- CuAu-I GaAlAs2, Fe_Al center, an ordered alloy: r²SCAN distance from the Fe atom to its nearest neighbour, As (charge 0) 2.42 Å, displacement of the Fe atom from the lattice site (charge 0) 0.01 Å, distance from the Fe atom to its nearest neighbour, As (charge -1) 2.42 Å, displacement of the Fe atom from the lattice site (charge -1) 0.01 Å